Calculated properties

[DFT (LDA)] TiSiC2 in #115: lowest optical-branch frequency at the BZ center (negative for an imaginary mode) = 259.3 1/cm
[DFT (PBEsol)] Sr2Cr3As2O2 in #119, at 12 GPa: total magnetic moment per atom = 0.34 μB/atom
[rVV10] MgAcGeBr in #166, at 1 GPa: volume per atom = 30.2 Å³/atom
[rev-vdW-DF2] HfNCl in #59 (remark: doubtful: two programs disagree under rev-vdW-DF2): volume per atom = 19.2 Å³/atom
[DFT (r2SCAN)] LaGaSe2 in #4, at 2 GPa: theoretical lowest direct band-gap energy E_dir = 1.111 eV
[PET-OMAD-S (machine-learned potential)] HgCd2S2Se in #160, cell parameters taken from HgMg2S2Se (remark: without LO-TO splitting): highest phonon wavenumber at q = 0 (without LO–TO splitting) = 300 1/cm
[DFT (PBEsol)] SrTe3 in #127: volume per atom = 31.1 Å³/atom
[HISS] Ba3Eu3Ca2Mg4 in #139 (remark: not the ground state): volume per atom = 43.6 Å³/atom